Formula & Space group & Method & Formation enthalpy [eV/atom] \\
\hline
SbAsTeSe2 & R3m & r2SCAN+rVV10 & -0.12 \\
Zr3Pd4Sb4 & I-42m & r²SCAN & -0.83 \\